amorphous InGaZnO_x (In/Ga/Zn molar ratio 5/1/3), In atom (bonded to 6 O at 2.13 to 2.37 Å), pristine structure from quench run 1; LAK on r2SCAN geometries (remark: such values missed their lab check, which had only other elements; a learned potential made the glass); ¹¹⁵In quadrupole coupling C_Q (eQV_zz/h): 187 MHz
low-density amorphous structure of InGaZnO4 at 5.24 grams per cubic centimetre, In atom (bonded to 5 O at 2.06 to 2.27 Å), pristine structure from quench run 4; LAK on r2SCAN geometries (remark: such values missed their lab check, which had only other elements; a learned potential made the glass); ¹¹⁵In quadrupole coupling C_Q (eQV_zz/h): -227 MHz
amorphous InGaZnO_x (In/Ga/Zn molar ratio 3/1/2), In atom (bonded to 6 O at 2.09 to 2.28 Å), pristine structure from quench run 3; HSE06 on r2SCAN geometries (remark: such values missed their lab check, which had only other elements; a learned potential made the glass); ¹¹⁵In quadrupole coupling C_Q (eQV_zz/h): -153 MHz
amorphous InGaZnO_x (In/Ga/Zn molar ratio 3/1/1), In atom (bonded to 6 O; 3.67 Å from the defect) at interstitial H (charge -1; as H on metal; nearest metals In at 1.8 Å, Ga at 1.8 Å, In at 3.1 Å, Ga at 3.1 Å and In at 3.4 Å); LAK on r2SCAN geometries (remark: such values missed their lab check, which had only other elements; a learned potential made the glass; usually not the lowest form at this charge; the sign means little, as η is near 1); ¹¹⁵In quadrupole coupling C_Q (eQV_zz/h): 169 MHz
amorphous In2O3, In atom (bonded to 5 O; 3.35 Å from the defect) at an O vacancy holding two H (charge 0; as two H on metals; the missing O was bonded to 4 In; nearest metals In at 2.0 Å, In at 2.1 Å, In at 2.9 Å, In at 3.2 Å and In at 3.6 Å); LAK on r2SCAN geometries (remark: such values missed their lab check, which had only other elements; a learned potential made the glass; the structure isn't a minimum in HSE06); ¹¹⁵In quadrupole coupling C_Q (eQV_zz/h): 237 MHz
amorphous InGaZnO_x (In/Ga/Zn molar ratio 4/1/1), In atom (bonded to 5 O at 2.08 to 2.18 Å), pristine structure from quench run 1; LAK on r2SCAN geometries (remark: such values missed their lab check, which had only other elements; a learned potential made the glass; the sign means little, as η is near 1); ¹¹⁵In quadrupole coupling C_Q (eQV_zz/h): 173 MHz
amorphous In-Ga mixed oxide with a molar In-to-Ga ratio of 1:2, In atom (neighbours O at 2.11, 2.13, 2.15 and 2.19 Å; H at 1.83 Å; nearest metal Ga at 3.09 Å; 1.83 Å from the defect) at an O vacancy holding one H (charge +1; as H on metal; the missing O was bonded to 1 In and 3 Ga; nearest metals Ga at 2.1 Å, Ga at 2.1 Å, In at 2.2 Å, Ga at 2.4 Å and Ga at 3.2 Å); DFT-r2SCAN (remark: such values missed their lab check, which had only other elements; a learned potential made the glass); ¹¹⁵In quadrupole coupling C_Q (eQV_zz/h): 276 MHz; quadrupolar asymmetry parameter ηQ: 0.33
amorphous InGaZnO_x (In/Ga/Zn molar ratio 4/2/3), In atom (with a share of the trapped electrons; neighbours O at 2.07, 2.16, 2.19 and 2.23 Å; nearest metal In at 2.94 Å; 2.0 Å from the defect) at an O vacancy (charge 0; the missing O was bonded to 3 In; nearest metals In at 1.6 Å, In at 2.0 Å, In at 2.2 Å, Ga at 3.0 Å and Zn at 3.2 Å); DFT-r2SCAN (remark: such values missed their lab check, which had only other elements; a learned potential made the glass; the sign means little, as η is near 1); ¹¹⁵In quadrupole coupling C_Q (eQV_zz/h): -87 MHz; quadrupolar asymmetry parameter ηQ: 0.96
amorphous In-Ga mixed oxide with a molar In-to-Ga ratio of 3:1, In atom (bonded to 5 O; 2.32 Å from the defect) at an O vacancy (charge +2; the missing O was bonded to 4 In; nearest metals In at 2.0 Å, In at 2.2 Å, In at 2.3 Å, In at 3.0 Å and Ga at 3.2 Å); HSE06 on r2SCAN geometries (remark: such values missed their lab check, which had only other elements; a learned potential made the glass); ¹¹⁵In quadrupole coupling C_Q (eQV_zz/h): 171 MHz
amorphous InGaZnO_x (In/Ga/Zn molar ratio 2/1/3), In atom (bonded to 6 O; 3.95 Å from the defect) at an O vacancy (charge 0; the missing O was bonded to 2 In, 1 Ga and 1 Zn; nearest metals Ga at 1.7 Å, In at 2.1 Å, In at 2.4 Å, Zn at 2.7 Å and Zn at 2.9 Å); DFT-r2SCAN (remark: such values missed their lab check, which had only other elements; a learned potential made the glass; it may ionize in a larger cell); ¹¹⁵In quadrupole coupling C_Q (eQV_zz/h): 212 MHz; quadrupolar asymmetry parameter ηQ: 0.86
amorphous InGaZnO_x (In/Ga/Zn molar ratio 1/3/2), In atom (bonded to 4 O and 1 H; to 5 O without the defect; 1.83 Å from the defect) at an O vacancy holding one H (charge -1; as H on metal; the missing O was bonded to 2 In, 1 Ga and 1 Zn; nearest metals Ga at 1.8 Å, In at 1.9 Å, Zn at 2.6 Å, In at 3.0 Å and Ga at 3.6 Å); LAK on r2SCAN geometries (remark: such values missed their lab check, which had only other elements; a learned potential made the glass; it may ionize in a larger cell; metals trap two of the electrons, and in HSE06 such forms are almost never as stable as charge +1); ¹¹⁵In quadrupole coupling C_Q (eQV_zz/h): 181 MHz
amorphous In-Zn oxide (In:Zn = 5:1), In atom (bonded to 5 O; 3.28 Å from the defect) at an O vacancy holding two H (charge 0; as two H on metals; the missing O was bonded to 3 In; nearest metals In at 2.0 Å, In at 2.1 Å, In at 2.3 Å, In at 2.8 Å and In at 3.3 Å); LAK on r2SCAN geometries (remark: such values missed their lab check, which had only other elements; a learned potential made the glass); ¹¹⁵In quadrupole coupling C_Q (eQV_zz/h): 171 MHz
amorphous In-Ga mixed oxide with a molar In-to-Ga ratio of 2:1, In atom (neighbours O at 2.10, 2.14, 2.17, 2.19, 2.22 and 2.46 Å; nearest metal In at 3.15 Å; 2.83 Å from the defect) at interstitial H (charge +1; as a hydroxyl; nearest metals Ga at 2.5 Å, Ga at 2.6 Å, In at 2.7 Å, In at 2.8 Å and In at 2.9 Å); DFT-r2SCAN (remark: such values missed their lab check, which had only other elements; a learned potential made the glass; the sign means little, as η is near 1); ¹¹⁵In quadrupole coupling C_Q (eQV_zz/h): 201 MHz; quadrupolar asymmetry parameter ηQ: 0.96
amorphous In-Ga-Zn oxide (In:Ga:Zn = 2:1:1), In atom (bonded to 6 O; to 5 O without the defect; 3.20 Å from the defect) at interstitial H (charge +1; as a hydroxyl; nearest metals Zn at 2.5 Å, In at 2.6 Å, In at 2.7 Å, In at 2.9 Å and In at 3.2 Å); LAK on r2SCAN geometries (remark: such values missed their lab check, which had only other elements; a learned potential made the glass); ¹¹⁵In quadrupole coupling C_Q (eQV_zz/h): -304 MHz
amorphous In-Zn oxide (In:Zn = 1:1), In atom (bonded to 6 O at 2.12 to 2.30 Å), defect-free, quenched sample 4; r2SCAN with semicore states (remark: such values missed their lab check, which had only other elements; a learned potential made the glass); ¹¹⁵In quadrupole coupling C_Q (eQV_zz/h): -153 MHz
amorphous InGaZnO_x (In/Ga/Zn molar ratio 10/1/1), In atom (with a share of the trapped electrons; neighbours O at 2.15, 2.21, 2.24, 2.27 and 2.42 Å; nearest metal In at 3.20 Å; 1.81 Å from the defect) at an O vacancy (charge 0; the missing O was bonded to 3 In; nearest metals In at 1.8 Å, In at 1.8 Å, In at 3.0 Å, In at 3.2 Å and In at 3.5 Å); DFT-r2SCAN (remark: such values missed their lab check, which had only other elements; a learned potential made the glass); ¹¹⁵In quadrupole coupling C_Q (eQV_zz/h): -153 MHz; quadrupolar asymmetry parameter ηQ: 0.12
amorphous In-Zn oxide (In:Zn = 1:5), In atom (bonded to 5 O at 2.07 to 2.15 Å), defect-free, quenched sample 2; r2SCAN with semicore states (remark: such values missed their lab check, which had only other elements; a learned potential made the glass); ¹¹⁵In quadrupole coupling C_Q (eQV_zz/h): 143 MHz
amorphous InGaZnO_x (In/Ga/Zn molar ratio 2/2/1), In atom (bonded to 5 O at 2.01 to 2.31 Å), pristine structure from quench run 4; HSE06 on r2SCAN geometries (remark: such values missed their lab check, which had only other elements; a learned potential made the glass); ¹¹⁵In quadrupole coupling C_Q (eQV_zz/h): -377 MHz
amorphous In-Ga-Zn oxide (In:Ga:Zn = 2:3:1), In atom (bonded to 6 O at 2.05 to 2.27 Å), defect-free, quenched sample 2; r2SCAN with semicore states (remark: such values missed their lab check, which had only other elements; a learned potential made the glass); ¹¹⁵In quadrupole coupling C_Q (eQV_zz/h): 231 MHz
amorphous In-Ga mixed oxide with a molar In-to-Ga ratio of 1:1, In atom (bonded to 6 O; 2.88 Å from the defect) at interstitial H (charge +1; as a hydroxyl; nearest metals In at 2.7 Å, In at 2.7 Å, Ga at 2.8 Å, In at 2.8 Å and In at 2.9 Å); LAK on r2SCAN geometries (remark: such values missed their lab check, which had only other elements; a learned potential made the glass; includes a lasting rearrangement of the glass); ¹¹⁵In quadrupole coupling C_Q (eQV_zz/h): -175 MHz
amorphous InGaZnO_x (In/Ga/Zn molar ratio 1/1/2), In atom (bonded to 4 O at 2.03 to 2.15 Å), pristine structure from quench run 4; HSE06 on r2SCAN geometries (remark: such values missed their lab check, which had only other elements; a learned potential made the glass); ¹¹⁵In quadrupole coupling C_Q (eQV_zz/h): -263 MHz
amorphous InGaZnO_x (In/Ga/Zn molar ratio 2/1/2), In atom (bonded to 6 O; 2.84 Å from the defect) at interstitial H (charge -1; as a hydroxyl; nearest metals Zn at 2.3 Å, In at 2.5 Å, Zn at 2.5 Å, In at 2.6 Å and Ga at 2.7 Å); HSE06 on r2SCAN geometries (remark: such values missed their lab check, which had only other elements; a learned potential made the glass; it may ionize in a larger cell; metals trap two of the electrons, and in HSE06 such forms are almost never as stable as charge +1; includes a lasting rearrangement of the glass); ¹¹⁵In quadrupole coupling C_Q (eQV_zz/h): 162 MHz
amorphous InGaZnO_x (In/Ga/Zn molar ratio 5/1/6), In atom (bonded to 5 O; to 6 O without the defect; 2.67 Å from the defect) at an O vacancy (charge +2; the missing O was bonded to 2 In and 2 Zn; nearest metals In at 2.5 Å, Zn at 2.6 Å, Zn at 2.6 Å, Zn at 2.6 Å and In at 2.7 Å); DFT-r2SCAN (remark: such values missed their lab check, which had only other elements; a learned potential made the glass); ¹¹⁵In quadrupole coupling C_Q (eQV_zz/h): 287 MHz; quadrupolar asymmetry parameter ηQ: 0.58
amorphous In-Zn mixed oxide with a molar In-to-Zn ratio of 2:1, In atom (bonded to 5 O; to 6 O without the defect; 3.78 Å from the defect) at an O vacancy holding one H (charge -1; as H on metal; the missing O was bonded to 3 In; nearest metals In at 2.0 Å, In at 2.0 Å, In at 2.2 Å, In at 3.3 Å and In at 3.8 Å); HSE06 on r2SCAN geometries (remark: such values missed their lab check, which had only other elements; a learned potential made the glass; the structure isn't a minimum in HSE06; it may ionize in a larger cell; metals trap two of the electrons, and in HSE06 such forms are almost never as stable as charge +1; includes a lasting rearrangement of the glass); ¹¹⁵In quadrupole coupling C_Q (eQV_zz/h): -331 MHz